Computed values

At the ωB97M-V/C-PCM//B3LYP-D4 level, the aqueous Y(OH)2(H2O)-OY(OH)2(H2O) + H2O2 reaction (Y–O cleaved, etchant O–O bond preserved, Y2O3 cluster model) (3 additional explicit waters, etchant concentration 1 mol/L, via initial coordination of the entering group to the metal) (remark: this method missed its lab check; the change with temperature is unreliable; the metal has fewer neighbors than in many solids, so may react far more easily than its film; the metal may hold too few waters; ωB97M-V's barriers on metals are below measured ones; forms with a further bridge, which can be much lower, were left out) shows a log₁₀(k_TST/s⁻¹) per bond (80 °C, [etchant] = 1 M) of 3.6. According to PBE0-D3(BJ)/SMD//B3LYP-D4, the OH⁻-mediated aqueous cleavage, with N(CH3)4⁺, of the Si-Si bond of Si(OH)2-Si on a cage edge, in a ten-atom silicon cluster model capped with H mimicking a (100) face (associative reaction path, 1 M etchant as a preformed complex, 3 added explicit waters) (remark: this method missed its lab check; the change with temperature is unreliable) has a log10 of the Eyring rate constant per bond (s⁻¹) at 80 °C and 1 M preassociated etchant of 3.6. At the LC-ωPBE-D3(BJ)/SMD//B3LYP-D4 level, aqueous-phase scission of the germanium–silicon bond in Ge(SiH3)(OH)2-SiH3 (a molecular model for SiGe) by HF (no extra explicit waters, [etchant] = 1 mol/L, direct path with no adduct formed) (remark: this method missed its lab check; the change with temperature is unreliable; ωB97M-V's barriers for Ge and SiGe are far above those from measured etch rates) shows a log₁₀(k_TST/s⁻¹) per bond (80 °C, [etchant] = 1 M) of -14.7. At the r2SCAN-D4/SMD//B3LYP-D4 level, the aqueous-phase hydrolysis of the Sn-O linkage by H3O⁺ in the Sn(OH)-OSnOH cluster representing SnO (explicit solvation by 3 extra waters, 1 molar etchant, hydrolytic mechanism) (remark: this method missed its lab check; the change with temperature is unreliable; rough, as its top isn't a saddle; the metal has fewer neighbors than in many solids, so may react far more easily than its film; the metal may hold too few waters; ωB97M-V's barriers on metals are below measured ones; forms with a further bridge, which can be much lower, were left out) shows a log₁₀(k_TST/s⁻¹) per bond (80 °C, [etchant] = 1 M) of 7.3 and a log₁₀(k_TST/s⁻¹) per bond (160 °C, [etchant] = 1 M) of 8.4.